DFT results

CdClI (space group Cm), ordered, space group Cm, 50% unlike pairs; r2SCAN+D3(BJ); volume per atom 30 Å3/atom
AlB3N4 (space group Imm2); PET-MAD-S 1.6+D3(BJ) (machine-learned potential); volume per atom 11 Å3/atom
Ti2Se3 (space group R-3m); optB88-vdW; volume per atom 21 Å3/atom
Mg2CaAs2O8 (space group R-3); PBEsol; volume per atom 12 Å3/atom
BaPtSi3 (space group I4mm), -4.5% biaxial strain in the (001) plane; HSE06; volume per atom 18 Å3/atom
Zn4TeSSe2 (space group Pm), ordered, space group Pm, 62% unlike pairs; r2SCAN; volume per atom 23 Å3/atom
AgCuB2Se4 (space group I-4); r2SCAN; volume per atom 18 Å3/atom
Fe4PtPd (space group F-43m); r2SCAN+rVV10; volume per atom 13 Å3/atom